Simulation summary

Calculations on InLaLi2 (Fm-3m) with PBE yield a c44 of 26.60 GPa, a Poisson's ratio νH in the Hill approximation of 0.220, a polycrystalline longitudinal sound velocity of 3.890 km s⁻¹, a shear sound speed (polycrystalline) of 2.330 km s⁻¹ and a ΘD (elastic) of 271.4 K. Calculations on BiSbSe3 (R3m) with PET-OMAD-S+D3(BJ) (machine-learned potential) yield a c44 of 43.68 GPa and a Poisson's ratio νH in the Hill approximation of 0.284. Calculations on Hf2KLaO6 (P4/mmm) with MACE-MPA-0 (machine-learned potential) yield a c44 of 76.81 GPa, a Poisson's ratio νH in the Hill approximation of 0.279, a polycrystalline longitudinal sound velocity of 6.248 km s⁻¹, a shear sound speed (polycrystalline) of 3.461 km s⁻¹ and a ΘD (elastic) of 476.0 K. With PET-OMat-S (machine-learned potential), we obtain for ordered AlAs0.5Sb0.5 (P-4m2) a c44 of 41.72 GPa. With CHGNet 0.3.0 (machine-learned potential), we obtain for GeHfO6Zr (P3m1) a c44 of 145.1 GPa, a Poisson's ratio νH in the Hill approximation of 0.374, a polycrystalline longitudinal sound velocity of 6.599 km s⁻¹, a shear sound speed (polycrystalline) of 2.957 km s⁻¹ and a ΘD (elastic) of 452.0 K. With PBEsol, we obtain for zinc tin nitride (ZnSnN2) (P3m1) a c44 of 48.66 GPa, a Poisson's ratio νH in the Hill approximation of 0.313, a polycrystalline longitudinal sound velocity of 5.829 km s⁻¹, a shear sound speed (polycrystalline) of 3.040 km s⁻¹ and a ΘD (elastic) of 425.0 K. Calculations on ordered Sc0.8Al0.2N (R-3m) with MACE-MPA-0+D3(BJ) (machine-learned potential) yield a c44 of 155.8 GPa, a Poisson's ratio νH in the Hill approximation of 0.207, a polycrystalline longitudinal sound velocity of 10.10 km s⁻¹, a shear sound speed (polycrystalline) of 6.135 km s⁻¹ and a ΘD (elastic) of 918.1 K. With PBEsol, we obtain for ordered In0.5Ga0.5As (P3m1) a c44 of 25.93 GPa. With PBEsol, we obtain for rock-salt zirconium monoarsenide a c44 of 36.34 GPa, a Poisson's ratio νH in the Hill approximation of 0.279, a polycrystalline longitudinal sound velocity of 5.600 km s⁻¹, a shear sound speed (polycrystalline) of 3.099 km s⁻¹ and a ΘD (elastic) of 380.5 K. With GFN1-xTB (tight binding), we obtain for As3Ga2In (P63mc) a c44 of 18.64 GPa, a Poisson's ratio νH in the Hill approximation of 0.318, an estimated Vickers hardness (empirical correlation) of 3.728 GPa, a polycrystalline longitudinal sound velocity of 4.135 km s⁻¹, a shear sound speed (polycrystalline) of 2.136 km s⁻¹ and a ΘD (elastic) of 245.1 K. Calculations on NbO6Sr2Ti (P4/mmm) with SevenNet-0 (machine-learned potential) yield a c44 of 67.55 GPa. Calculations on Ta3V8W (R3m) with PET-OMat-S (machine-learned potential) yield a c44 of 59.30 GPa. With MACE-MPA-0 (machine-learned potential), we obtain for Al2CoNi (P3m1) a c44 of 55.98 GPa. With PET-OMAD-S (machine-learned potential), we obtain for NaNbO3 (R3c) a c44 of 41.27 GPa, a Poisson's ratio νH in the Hill approximation of 0.295, a polycrystalline longitudinal sound velocity of 6.313 km s⁻¹, a shear sound speed (polycrystalline) of 3.406 km s⁻¹ and a ΘD (elastic) of 494.7 K. With PET-OMAD-S (machine-learned potential), we obtain for CdRuPBi (R3m) a c44 of 15.02 GPa, a Poisson's ratio νH in the Hill approximation of 0.417, a polycrystalline longitudinal sound velocity of 3.149 km s⁻¹, a shear sound speed (polycrystalline) of 1.189 km s⁻¹ and a ΘD (elastic) of 145.4 K. With PET-OMat-S (machine-learned potential), we obtain for Ge4PbSn (P3m1) a c44 of 22.52 GPa, a Poisson's ratio νH in the Hill approximation of 0.264, a polycrystalline longitudinal sound velocity of 3.628 km s⁻¹, a shear sound speed (polycrystalline) of 2.055 km s⁻¹ and a ΘD (elastic) of 221.0 K.